Calculated properties

formula & space group & method & result \\
\hline
Ga3AlPAs3 & Amm2 & PBEsol+D3(BJ) & lowest optical phonon at the zone centre (negative if imaginary) 55.17 cm⁻¹ \\
tetragonal Ti$_2$CuZn & I4/mmm & r2SCAN & volume 14.6 Å³ per atom \\